- HCHO adsorbed on α-cristobalite SiO₂(101) with 2.4 × 10¹⁴ OSiMe3 and 2.4 × 10¹⁴ OH per cm², coverage 0.61 per nm², reacted: C2H5O (with CH3 from the surface, on Si): HSE06-D3//r²SCAN+rVV10 (remark: not checked against measurements; one of several forms of this termination; other products may be lower) reactive adsorption energy from the gas (negative if exothermic) -2.37 eV